Computed values

ωB97X-D3(BJ) gives the transition state of the gas-phase ligand exchange Mo(CH2CHCH2)Cp(CO)2 + AlI3 → MoCpI(CO)2 + Al(CH2CHCH2)I2 (S = 0 pathway, step 1 of 2) a Mo-C bond length (bond that breaks during the reaction) of 2.22 Å, a Mayer bond order of the Mo–C bond broken in the reaction of 1.39, an Al-I bond length (bond that breaks during the reaction) of 2.54 Å, a Mayer bond order of the Al–I bond broken in the reaction of 0.86, a Mo-I bond distance (bond that forms during the reaction) of 3.62 Å and a MBO(Mo–I) for the bond formed during the reaction of 0.21.